Simulation summary

Calculations on Ta3Al2 (P4/mbm) with MACE-MPA-0 (machine-learned potential) yield a volume of 17.0 Å³ per atom.
With r2SCAN+D3(BJ), we obtain for ZrPtSe2Te2 (Cm) a mean spacing of the layers of 6.277 Å.
Calculations on quadruple perovskite CaCu3Mn4O12 with HSE06 hybrid DFT (remark: doubtful) yield a calculated widest gap near the Fermi level of 1.213 eV, a calculated gap between filled and empty levels of 1.213 eV and a largest spin moment on one atom of 2.922 μB.
With rev-vdW-DF2, we obtain for K substituting for Ba in BaMg2AuAg (I4mm) (1 in 5) a density of states within about 0.4 eV of the Fermi level of 0.480 states/eV per atom.
Calculations on Y6MoSb2 (P-62m) with PBEsol+DMFT yield a largest lasting moment of a d shell in the paramagnet of 0.066 μB, a largest instantaneous moment of a d shell of 1.827 μB and a mass enhancement of the quasiparticles of 1.012.
With DFT (PBEsol), we obtain for CoPd2 (I4/mmm) a lattice constant a of 2.687 Å and a lattice constant c of 11.10 Å.
Calculations on the (110) surface of Ni3ZnAl2 (P4/mmm) (8.1 Å film) with HISS yield a density of states within about 0.2 eV of the Fermi level of 0.297 states/eV per atom.
Calculations on BeCdSn2P4 (I-4) with MS2 (remark: doubtful) yield an electron effective mass of 0.15 electron masses.